formula & symmetry & system & method & remark & relative energy (lowest-energy step site set to zero) [eV] \\
\hline
cubic Ni & #225 & atomic sulfur adsorbed on the (111) surface, S in an hcp site at the close-packed B-type step (triangular microfacet) of unreconstructed vicinal (332), coordinated to 1 step-edge Ni and 2 terrace Ni, terrace width 11.3 Å, one S per 7.3 Å of step & PBEsol & not checked against measurements; on a coarse k-mesh; may be a saddle & 0.49 \\